Calculated properties

| crystal | space group | system | functional | remark | result |
|---|---|---|---|---|---|
| *PtF2 → *PtF + *F over Pt(111) | - | - | RPBE//rev-vdW-DF2 | - | activation barrier from the adsorbed reactant 0.06 eV |
| gas-phase dissociative electron attachment e⁻ + Cu(nacnac)(NCMe) → Cu(NCMe)⁻ (as loosely held pieces) + nacnac | - | NCMe: acetonitrile, nacnac: N,N'-dimethyl-2,4-pentanediiminato | r2SCAN-D4//ωB97X-D3(BJ) | not checked against measurements | thermochemical threshold energy at 0 K 3.27 eV |
| rutile GeO2 | P42/mnm | Ga on Ge's site next to Si on Ge's site, charge 0, spin 1/2, about Cs symmetry, nucleus: O with 3 Ge at 1.86 to 1.92 Å, 2.6 Å from the atom with the most spin, mean of 2 alike | r2SCAN on HSE06 geometries | in a test radical the isotropic part was over 25% off the all-electron value | isotropic ¹⁷O hyperfine coupling a -3.04 MHz; axial ¹⁷O hyperfine coupling b (A∥ = a + 2b) -5.50 MHz |
| (111)-oriented bixbyite In2O3 with a bare surface | - | surface O atom (bonded to O and 2 In; 1.2 Å below the adsorbate-free surface's top heavy atom) beside reacted F2 (split into 2 × F (on In)), adsorbed at an areal density of 0.56/nm² | HSE06 ΔSCF on r2SCAN+rVV10 geometries | its lab check passed, but had no case like this; other products may be lower; less sure, as electrons probably drifted into a level that the hole pulls down | core-level O 1s binding energy (from the vacuum level of the adsorbate-free surface, calibrated to one measured line) 537.48 eV; core-level O 1s binding-energy shift (relative to the substrate's own line) 2.58 eV |
| aqueous-phase reaction of HF2⁻ and NH4⁺ with the silicon cluster model SiHF2-SiH3 that breaks the Si–Si bond | - | 3 extra explicit H2O, [preassociated etchant] = 1 M, associative alternative to the lowest-energy path found | ωB97M-V/SMD//B3LYP-D4 | this method missed its lab check | Gibbs energy barrier at 25 °C (largest rise from the reactants or any minimum reached first) 63.3 kJ/mol |
| SiO2 on the (0001) and (000-1) surfaces of 4H-SiC | - | O vacancy (charge +2; 2.5 Å into the amorphous SiO2 from the interface at the C face (000-1) of 4H-SiC; nearest its centre are Si at 2.1 Å, O at 2.2 Å and O at 2.6 Å) in a stack | PBEsol on HSE06 geometries | atoms' shifts narrowly missed their lab check; one small model of the interface; atoms move off their sites | initial-state Si 2p binding-energy shift caused by the defect (one atom 3.4 Å from the defect's centre) 1.24 eV; initial-state Si 2p binding-energy shift caused by the defect (one atom 3.7 Å from the defect's centre) 1.12 eV; initial-state Si 2p binding-energy shift caused by the defect (one atom 3.8 Å from the defect's centre) 1.27 eV; initial-state Si 2p binding-energy shift caused by the defect (one atom 3.9 Å from the defect's centre) 0.86 eV |
| MoN | Pnma | Br at an interstitial site, kick-out configuration with Br on the N site, in equilibrium with 1 bar HBr and 1 bar H2, provided no compound precipitates | RPBE on rescaled r2SCAN geometries | not checked against measurements; the defect's cell may have distorted, which slightly raises its energy; the small cell strains the interstitial, raising its energy | log10 of the solubility in Br atoms per host atom (100 °C) -121.0; log10 of the solubility in Br atoms per host atom (400 °C) -69.6; log10 of the solubility in Br atoms per host atom (800 °C) -45.7 |
| MgZn3Se4 | P-43m | substitutional Pt on the Mg site, alloy with ordered site occupancies | HSE | - | highest stable charge 1 e |
| H interstitial near the amorphous La2O3/amorphous SiO2 interface | - | interface 2, 3.0 Å into a-La2O3, bonds to 1 La + 1 O (q = +1) and to 3 La (q = -1), Fermi energy at the top of the a-La2O3 valence band, relative to H2 molecules | r²SCAN | one site in one model; its depth differs with its charge; not checked against measurements | formation energy (charge +1) -2.62 eV; formation energy (charge -1) 2.22 eV |
| hydroxylated α-Al2O3(0001), with 15.3 bridging OH per nm² | - | C atom (in C4FeO4; bonded to O and Fe; C-O 1.15 Å, C-Fe 1.79 Å; one of 2 alike) of the adsorbed product of the step Fe(CO)5 → Fe(CO)4* + CO, coverage 0.73 per nm² | PBEsol ΔSCF on r2SCAN+rVV10 geometries | not checked against measurements; the product may have lower forms; less sure, as electrons probably drifted into a level that the hole pulls down | core-level C 1s binding-energy shift (relative to C bonded to O and Fe in gaseous Fe(CO)5, a mean over 5 such atoms) -2.20 eV |
| Si0.5Ge0.5 grown pseudomorphically on Si(001) | - | Si atom (bonded to 2 Si at 2.36 to 2.49 Å and 1 Ge at 2.40 Å; 2.0 Å from the defect's centre; 2.1 Å into the Si0.5Ge0.5 from the interface) at a Ge vacancy (charge 0; 3.5 Å into the Si0.5Ge0.5 from the interface) in a stack | PBEsol ΔSCF on HSE06 geometries | atoms' shifts narrowly missed their lab check; one small model of the interface; the frozen core made Si's shifts 12% too large in test molecules | core-level Si 2p binding-energy shift (relative to the mean line inside the Si0.5Ge0.5 without the defect) -0.03 eV; initial-state part of the Si 2p shift (relative to the mean line inside the Si0.5Ge0.5 without the defect) 0.35 eV; final-state (screening) part of the Si 2p shift (relative to the mean line inside the Si0.5Ge0.5 without the defect) -0.38 eV |
| a-InGaZnO4 (cooling rate 270 K/ps) | - | Zn atom (bonded to 4 O; 3.58 Å from the defect) at an O vacancy with one H 2.7 Å away (charge -1; as H on metal; the missing O was bonded to 1 In, 1 Ga and 1 Zn; the metals nearest to the vacant site are In at 1.3 Å, Ga at 1.6 Å, Zn at 2.7 Å, In at 3.1 Å and Ga at 3.4 Å) | HSE06 on r2SCAN geometries | such values missed their lab check; a learned potential made the glass; metals trap two of the electrons, and in HSE06 such forms are almost never as stable as charge +1 | quadrupole coupling C_Q of ⁶⁷Zn 26.3 MHz |
| single adatom of In on a one-layer-thick MoSe2 sheet | - | - | transition-state theory on rev-vdW-DF2 with r2SCAN+rVV10's prefactor | the same calculation in r2SCAN+rVV10 missed its lab check on barriers; the program warned about an electronic state; only a scale, as the barrier is under 3 kT | rate per path of hopping in the easiest direction (100 °C) 1.4e+11 s⁻¹; rate per path of hopping in the easiest direction (250 °C) 3e+11 s⁻¹; rate per path of hopping in the easiest direction (400 °C) 4.5e+11 s⁻¹ |
| amorphous oxide of In and Zn in the atomic ratio 1:5 | - | Zn atom (bonded to 4 O at 1.93 to 2.06 Å), pristine, quenched model 5 | HSE06 on r2SCAN geometries | such values missed their lab check; a learned potential made the glass | quadrupole coupling C_Q of ⁶⁷Zn -19.3 MHz |
| *CH3N(CH3)CH2CHNCH → *N(CH3)2 + *CH2CHNCH on the Al-terminated (100) facet of NiAl | - | - | harmonic transition-state theory on optB88-vdW//rev-vdW-DF2 | the same calculation in rev-vdW-DF2 missed its lab check on barriers | log10 of the forward rate constant in s⁻¹ (200 °C) 6.8; log10 of the forward rate constant in s⁻¹ (300 °C) 8.0; log10 of the forward rate constant in s⁻¹ (400 °C) 8.9; log10 of the backward rate constant in s⁻¹ (300 °C, per site at unit coverages) 0.8 |
| β-Ga2O3 | C2/m | complex formed by substitutional In on the Ga site and an O vacancy, charge +1, spin 1/2, on the Ga site with 4 O at a mean 1.84 Å and the O site with 3 Ga at a mean 1.91 Å, about Cs symmetry, nucleus: Ga with 4 O at 1.82 to 1.92 Å, 5.6 Å from the atom with the most spin | PBEsol on HSE06 geometries | this charge is never the stable one; the isotropic part lacks core polarization | isotropic ⁶⁹Ga hyperfine coupling a 46.0 MHz; axial ⁶⁹Ga hyperfine coupling b (A∥ = a + 2b) 0.90 MHz |
| bare MgO(100) | - | ligand transfer O* + WOF4 → O-WOF3* + F*, which hands F to a top Mg atom (originally bonded to 5 O), 1.41 nm² cell | r2SCAN+rVV10 | not checked against measurements; a higher saddle may lie on the way; the saddle may be that of another motion | activation barrier (from the adsorbed state) 2.54 eV; transition-state energy (relative to the separated reactants) -0.39 eV; reverse barrier 0.05 eV |
| (10-10) face of AlN whose topmost Al atoms each carry one NH2 and whose topmost N atoms each carry one H | - | band of the Hf-N stretch of NH bonded to Al and Hf (mixed with the Hf-N stretch of NH2 bonded to Hf; one mode per cell) at the reacting site before the step N-H* + N-Hf(NH2)3* → (N)2Hf(NH2)2* + NH3 (earlier: HfCl4 binds at N-H and loses Cl as HCl, then NH3 replaces the grafted group's Cl with NH2, releasing HCl (three times)), cell area 0.9 nm² | GGA-PBEsol | not checked against measurements; another conformer than in r2SCAN+rVV10; less sure, as it couples to atoms that were held | infrared intensity (per cell, field normal to the surface) 1.5 km/mol |
| amorphous oxide of In and Ga in the atomic ratio 1:1 | - | O atom (bonded to 1 In and 2 Ga; 2.91 Å from the defect) at an O vacancy with one H 2.1 Å away (charge -1; as H on metal; the missing O was bonded to 3 Ga; the metals nearest to the vacant site are Ga at 1.7 Å, In at 1.7 Å, Ga at 2.7 Å, Ga at 3.3 Å and Ga at 3.4 Å) | LAK on r2SCAN geometries | such values missed their lab check; a learned potential made the glass; metals trap two of the electrons, and in HSE06 such forms are almost never as stable as charge +1; includes a lasting rearrangement of the glass | quadrupole coupling C_Q of ¹⁷O 5.22 MHz |
| the gas-phase protolysis MoO2Cl2 + CH3CH2OH → MoO2(CH3CH2O)Cl + HCl | - | - | ωB97X-D3(BJ) | - | activation entropy at 298 K and 1 bar (from separated reactants, singlet path) -170.3 J/(mol K); zero-point contribution to the activation enthalpy (from separated reactants, singlet path) -9.4 kJ/mol |
| the reaction CH3CH2I* → CH3CHI* + H* on Ir(111) precovered with 2.5 Me-amd per nm² | - | 1.61 nm² cell, Me-amd: N,N'-dimethylacetamidinate | harmonic transition-state theory on rev-vdW-DF2 | this method missed its lab check on clean surfaces' barriers; any barrier to entering the layer is left out | log10 of the reaction probability per collision from the gas (300 °C, if the layer doesn't block it) -6.5 |
| polar o-HfO2 with 6.25% of the cations replaced by Tb and 1.56% of the O sites left vacant as compensation | - | no applied stress, Hf30Tb2O63 quasirandom supercell (one configuration), homogeneous reversal via polar-spacer layer interchange | r²SCAN | not checked against measurements; another path to the same state is lower | switching barrier 67.7 meV per formula unit |
| amorphous oxide of In and Ga in the atomic ratio 2:1 | - | O atom (bonded to 3 In and 1 Ga at 2.02 to 2.28 Å), pristine, quenched model 7 | r²SCAN | such values missed their lab check; a learned potential made the glass | quadrupole coupling C_Q of ¹⁷O 1.95 MHz; field-gradient asymmetry η 0.36 |
| the reaction SiCl2F2* → SiClF2* + Cl* on Si-terminated Mo5Si3(110) | - | - | RPBE//rev-vdW-DF2 | - | energy of the transition state relative to the gas-phase reactant 0.96 eV |